First-principles data

loss of F⁻ from IrO2F2 on gas-phase electron attachment to leave neutral IrO2F by CCSD(T)//ωB97X-D3(BJ) (remark: not checked against measurements; some of this molecule's thresholds have a large triples correction) → thermochemical threshold energy at 0 K -1.47 eV
gas-phase dissociative electron attachment e⁻ + MoO2(OMe)2 → MoO(OMe)2 + O⁻ by r²SCAN-D4//ωB97X-D3(BJ) (remark: not checked against measurements; a ground state's spin is unsure) → thermochemical threshold energy at 0 K 5.56 eV
OH⁻ formation from gaseous VO(OH)3 by electron-induced ion-pair dissociation, leaving VO(OH)2⁺ by CCSD(T)//ωB97X-D3(BJ) (remark: not checked against measurements; some of this molecule's thresholds have a large triples correction) → thermochemical threshold energy at 0 K 11.12 eV
fragmentation of gaseous SeCl(NCO) into SeCl and NCO⁻ upon electron capture by CCSD(T)//ωB97X-D3(BJ) (remark: not checked against measurements) → thermochemical threshold energy at 0 K -1.09 eV
gas-phase dissociative electron attachment e⁻ + Ta(NtBu)(NEtMe)2 → Ta(NtBu)(NEtMe)⁻ + NEtMe by B2GP-PLYP-D3(BJ)//ωB97X-D3(BJ) (remark: not checked against measurements) → thermochemical threshold energy at 0 K 3.45 eV
Mo(CO)⁺ + C2H4 + 2e⁻ channel in electron ionization of gas-phase Mo(C2H4)(CO) by CCSD(T)//ωB97X-D3(BJ) (remark: not checked against measurements; a ground state's spin is unsure) → thermochemical threshold energy at 0 K 7.82 eV
e + WI2 → I + WI+ + 2e (dissociative ionization, gas phase) by PBE0-D3(BJ)//ωB97X-D3(BJ) (remark: not checked against measurements; includes a large, rough spin-orbit shift) → thermochemical threshold energy at 0 K 10.82 eV
e + AsOCl2 → Cl + AsOCl+ + 2e (dissociative ionization, gas phase) by B2GP-PLYP-D3(BJ)//ωB97X-D3(BJ) (remark: not checked against measurements) → thermochemical threshold energy at 0 K 11.91 eV
gas-phase dissociative ionization e⁻ + ZnMe2(SMe2) → ZnMe2⁺ + Me2S + 2 e⁻ by ωB97M-V//ωB97X-D3(BJ) (remark: not checked against measurements) → thermochemical threshold energy at 0 K 9.25 eV
gas-phase dissociative ionization e⁻ + Rh(iPr-amd)(CO)2 → Rh(iPr-amd)(CO) + CO⁺ + 2 e⁻, iPr-amd: N,N'-diisopropylacetamidinato by ωB97M-V//ωB97X-D3(BJ) (remark: not checked against measurements) → thermochemical threshold energy at 0 K 16.26 eV
the gas-phase dissociative electron attachment e⁻ + BMe(OiPr) → B(OiPr) + CH3⁻ by r²SCAN-D4//ωB97X-D3(BJ) (remark: not checked against measurements) → thermochemical threshold energy at 0 K 2.68 eV
dissociative ionization of gaseous WF4(NH2) by electron impact to give WF4 + NH2⁺ + 2 e⁻ by ωB97M-V//ωB97X-D3(BJ) (remark: not checked against measurements) → thermochemical threshold energy at 0 K 14.66 eV
the gas-phase dissociative electron attachment e⁻ + VI2 → VI + I⁻ by ωB97M-V//ωB97X-D3(BJ) (remark: not checked against measurements) → thermochemical threshold energy at 0 K 0.24 eV
Br⁺ fragment ion production via e⁻ + GeBrI → GeI + Br⁺ + 2e⁻ in the gas phase by r²SCAN-D4//ωB97X-D3(BJ) (remark: not checked against measurements) → thermochemical threshold energy at 0 K 15.25 eV
dissociative attachment of a free electron to InCl2Br (gas phase, products InClBr⁻ and Cl) by PBE0-D3(BJ)//ωB97X-D3(BJ) (remark: not checked against measurements) → thermochemical threshold energy at 0 K 0.36 eV
fragmentation of a free OsI molecule into the Os⁻ anion and atomic iodine upon electron capture by CCSD(T)//ωB97X-D3(BJ) (remark: not checked against measurements) → thermochemical threshold energy at 0 K 1.29 eV
the gas-phase ion-pair formation e⁻ + AuCl(CO) → AuCl⁻ + CO⁺ + e⁻ by ωB97M-V//ωB97X-D3(BJ) (remark: not checked against measurements) → thermochemical threshold energy at 0 K 14.34 eV
loss of Cl⁻ from TiCl(NH2)3 on gas-phase electron attachment to leave neutral Ti(NH2)3 by PBE0-D3(BJ)//ωB97X-D3(BJ) (remark: not checked against measurements) → thermochemical threshold energy at 0 K 0.95 eV
gas-phase dissociative ionization e⁻ + LaCl2(NMe2) → LaCl2 + NMe2⁺ + 2 e⁻ by PBE0-D3(BJ)//ωB97X-D3(BJ) (remark: not checked against measurements; a ground state's spin is unsure; the ion is taken intact, though it has a lower isomer) → thermochemical threshold energy at 0 K 12.28 eV
gas-phase dissociative ionization e⁻ + GeH3(OMe) → GeH2(OMe) + H⁺ + 2 e⁻ by PBE0-D3(BJ)//ωB97X-D3(BJ) (remark: not checked against measurements) → thermochemical threshold energy at 0 K 17.00 eV
gas-phase dissociative electron attachment e⁻ + IrCp → Ir⁻ + Cp by CCSD(T)//ωB97X-D3(BJ) (remark: not checked against measurements) → thermochemical threshold energy at 0 K 1.37 eV
H⁺ fragment ion production via e⁻ + CH2FCH2F → CH2FCHF + H⁺ + 2e⁻ in the gas phase, parent molecule: 1,2-difluoroethane by ωB97M-V//ωB97X-D3(BJ) → thermochemical threshold energy at 0 K 17.63 eV
the gas-phase dissociative electron attachment e⁻ + GaMe3(NMe3) → GaMe3⁻ + NMe3 by r²SCAN-D4//ωB97X-D3(BJ) (remark: not checked against measurements) → thermochemical threshold energy at 0 K 0.92 eV
e + MgClBr → Cl + MgBr+ + 2e (dissociative ionization, gas phase) by r²SCAN-D4//ωB97X-D3(BJ) (remark: not checked against measurements) → thermochemical threshold energy at 0 K 12.35 eV